Relaxed structures from a DFT study of these cases:
- a 2-atom Mn cluster on bare β-Si3N4(0001)
- a single Mn adatom on bare β-Si3N4(0001)
- a 3-atom Mn cluster on bare β-Si3N4(0001)
- a 4-atom Mn cluster on bare β-Si3N4(0001)
- a 5-atom Mn cluster on bare β-Si3N4(0001)
- a 6-atom Mn cluster on bare β-Si3N4(0001)

They can include metastable forms and reference structures, such as a clean host or a free molecule. Learned potentials proposed many of the starting structures, and made any amorphous part.

A slab (H18Mn6N60Si45), relaxed in rev-vdW-DF2 with the first 60 atoms held:
129
Lattice="13.1581 0 0 -6.5791 11.3953 0 0 0 25.8" pbc="T T F"
H 10.907 0.976 2
H 6.859 1.36 2
H 1.971 1.461 2
H 4.328 4.775 2
H 0.28 5.159 2
H 8.55 5.26 2
H -2.251 8.573 2
H 6.859 8.957 2
H 1.971 9.058 2
H 4.547 1.866 2.36
H -0.658 2.726 2.36
H 9.269 3.005 2.36
H -2.032 5.664 2.36
H 5.922 6.525 2.36
H 2.69 6.803 2.36
H 4.547 9.463 2.36
H -0.657 10.323 2.36
H -3.889 10.601 2.36
N 8.772 0 3.197
Si 10.487 0.212 3.197
Si 7.731 1.379 3.197
Si 1.52 2.207 3.197
N -0.204 2.392 3.197
N 4.609 2.426 3.197
N 8.752 2.779 3.197
N 2.193 3.798 3.197
Si 3.908 4.011 3.197
Si 1.152 5.177 3.197
Si 8.099 6.006 3.197
N -1.97 6.225 3.197
N 6.376 6.19 3.197
N 2.173 6.577 3.197
N -4.386 7.597 3.197
Si -2.672 7.809 3.197
Si 7.731 8.975 3.197
Si 1.52 9.804 3.197
N -0.204 9.989 3.197
N 4.609 10.023 3.197
N -4.406 10.375 3.197
N 4.386 0 4.649
N 10.985 1.02 4.649
N 1.97 1.372 4.649
N 6.782 1.406 4.649
Si 5.059 1.591 4.649
Si -1.152 2.42 4.649
Si 9.251 3.586 4.649
N -2.193 3.798 4.649
N 4.406 4.818 4.649
N 0.203 5.205 4.649
N 8.549 5.171 4.649
Si -1.52 5.39 4.649
Si 5.427 6.218 4.649
Si 2.672 7.384 4.649
N 4.386 7.597 4.649
N -2.173 8.617 4.649
N 1.97 8.969 4.649
N 6.782 9.003 4.649
Si 5.059 9.188 4.649
Si -1.152 10.017 4.649
Si -3.908 11.183 4.649
N 8.79 0.006 6.143
Si 10.514 0.212 6.133
Si 7.73 1.387 6.093
Si 1.489 2.201 6.089
N -0.235 2.38 6.118
N 4.655 2.425 6.121
N 8.719 2.818 6.12
N 2.182 3.789 6.14
Si 3.915 3.988 6.115
Si 1.149 5.172 6.109
Si 8.109 6.023 6.077
N -1.971 6.211 6.116
N 6.378 6.189 6.113
N 2.191 6.574 6.087
Si -2.642 7.811 6.127
Si 7.751 9.018 6.087
Si 1.516 9.814 6.108
N -0.214 9.981 6.11
N 4.643 10.007 6.127
N -4.4 10.42 6.134
N -4.378 7.622 6.159
N 4.33 4.862 7.546
Si 2.726 7.365 7.535
N 1.978 8.946 7.542
N 4.395 0.043 7.649
N 10.989 0.982 7.61
N 6.796 1.282 7.565
N 2.009 1.424 7.559
N 10.928 3.768 7.617
N 0.186 5.241 7.554
N 8.609 5.24 7.565
Si -1.564 5.338 7.599
Si 5.431 6.166 7.586
N -2.131 8.605 7.589
N 6.819 8.956 7.579
Si 5.095 9.226 7.626
Si -1.152 10.083 7.605
Si 5.069 1.66 7.691
Si -1.153 2.398 7.659
Si 9.21 3.57 7.659
N 4.434 7.601 7.711
Si -3.898 11.223 7.664
Mn 0.076 7.627 8.34
Si 7.96 1.396 8.814
Si 1.419 2.415 8.819
Si 7.985 6.195 8.809
Si -5.189 9.066 8.846
N 2.026 6.599 8.889
N -0.186 2.512 9.042
N -1.877 6.268 9.02
N -0.132 9.809 8.974
N 4.653 2.494 9.069
N 8.698 2.818 9.07
Si 3.993 4.015 9.098
N 6.357 6.151 9.075
N 4.572 9.968 9.08
N -4.342 10.413 9.088
Si 10.582 0.209 9.15
Si 1.057 5.157 9.154
Si -2.544 7.865 9.21
Si 1.606 9.711 9.169
N 2.223 3.833 9.286
N -4.377 7.61 9.321
N 2.209 11.377 9.289
Mn 3.996 8.475 10.204
Mn 4.893 6.007 10.469
Mn 1.653 7.539 10.512
Mn -0.665 6.155 10.62
Mn -0.727 8.832 10.591
